DFT results

r2SCAN meta-GGA predicts that Fe7Rh (Im-3m) has a states at the Fermi level of 0.75 per eV per atom.
r²SCAN+rVV10 gives Sn2SiS4 (P21/c, No. 14) an elastic constant (C11) of 37.9 GPa, an elastic constant (C12) of 11.4 GPa, an elastic constant (C13) of 12.6 GPa, an elastic constant (C22) of 32.6 GPa, an elastic constant (C23) of 14.8 GPa and an elastic constant (C33) of 48.6 GPa.
r²SCAN+rVV10 predicts that BaSrZnGa (R3m, No. 160) has a mean Bader charge (Ba) of 0.87 e, a mean Bader charge (Sr) of 0.90 e, a mean Bader charge (Zn) of -0.63 e and a mean Bader charge (Ga) of -1.13 e.
HSE06 hybrid DFT predicts that MgGaAlTe4 (I-4) has a theoretical band gap of 2.2 eV.
r²SCAN+rVV10 predicts that K2Bi2SnS6 (C2/m) has a quadrupole coupling size (Bi) of 50.8 MHz, a highest NQR line (Bi) of 8.18 MHz, a field gradient Vzz (Sn) of -5.74 ×10²¹ V/m² and a field gradient's asymmetry (Sn) of 0.09.
r2SCAN meta-GGA gives Cu3MnSe4 (I-42m) a mean Bader charge (Cu) of 0.51 e, a mean Bader charge (Mn) of 1.10 e and a mean Bader charge (Se) of -0.65 e.
r²SCAN shifted to the HSE06 gap predicts that RbBeAmF6 (P21/m, No. 11) has an onset of direct absorption at 1 per μm of 7.14 eV, a theoretical onset above band gap of 3.31 eV, an onset of direct absorption at 10 per μm of 7.63 eV, a direct absorption at 589 nm of 0.00 per μm and an efficiency of an ideal solar cell 0.5 μm thick by direct absorption of 0.0 %.
r2SCAN meta-GGA gives Y3InO (P63/mmc, No. 194) an interband ε2 (0.5 eV) of 24, an interband ε2 (0.75 eV) of 22, an interband ε2 (1 eV) of 22, an interband ε2 (1.25 eV) of 24, an interband ε2 (1.5 eV) of 21 and an interband ε2 (2 eV) of 12.